zinc-blende InP (F-43m), interstitial P, charge +1, Cs symmetry by HSE06 at r2SCAN's lattice -> mean distance from P to 2 P neighbours (for the defect's P, 64-site cell, one k-point) 2.228 Å